Task: estimate the RPBE//rev-vdW-DF2 result for the reaction Ru(EtCp)(dmpd)* → Ru(CH3C(CH)CHC(CH2)CH3)(EtCp)* + H* on Ru(10-15) precovered with 5.9 CO per nm² (1.69 nm² cell, dmpd: 2,4-dimethylpentadienyl) (remark: the barrier may be too high, as the path starts above the reactants' lowest state; any barrier to entering the layer is left out; the top lies below the separated reactants or products).
Answer: apparent activation barrier, referenced to the gas-phase reactant 0.26 eV

Q: What does r2SCAN+rVV10//rev-vdW-DF2 give for the reaction CH3CH2OH* → CH2CH2OH* + H* on Ir(111) precovered with 1.9 hfac per nm² (1.61 nm² cell, hfac: hexafluoroacetylacetonate) (remark: the same calculation in rev-vdW-DF2 missed its lab check on clean surfaces' barriers; any barrier to entering the layer is left out)?
A: The apparent activation barrier, referenced to the gas-phase reactant is -0.80 eV.